individual Ti adatom at the Pt(111) B-step with triangular microfacets; GGA-PBEsol (remark: the same calculation in r2SCAN+rVV10 missed its lab check on metal adatoms; the adatom is metastable, as it's lower once it enters or rearranges the surface); E_ads at the step foot (vs. free atom, negative = bound): -8.109 eV
a single Pt adatom at an A step (with a square microfacet) of Ti(0001); RPBE (remark: the same calculation in r2SCAN+rVV10 missed its lab check on metal adatoms); E_ads at the step foot (vs. free atom, negative = bound): -7.024 eV